DFT results

[r2SCAN] rhombohedral K2Os2O9 (space group R-3, rhombohedral): net magnetic moment = 0.00 μB per atom